First-principles data

With hybrid DFT (HSE06), we obtain for NaAg2BiO4 in P2/c a calculated electronic band gap of 0.94 eV.
Calculations on Sc2NbC2 in P3m1 with r2SCAN+rVV10 yield a largest minus smallest principal plasma frequency of 2.99 eV.
With optB86b-vdW, we obtain for MgGa₂As₂Se₂S₂ in P3̄m1, #164 a cell volume per atom of 23.3 Å³ per atom.
Calculations on NHF₆ in P3m1, #156 with BSE on r2SCAN yield a X-ray linear dichroism (XLD) at the nitrogen K edge of 1.937 Mb and a redshift of the first nitrogen K-edge peak from the conduction band onset by the Bethe-Salpeter equation of 7.9 eV.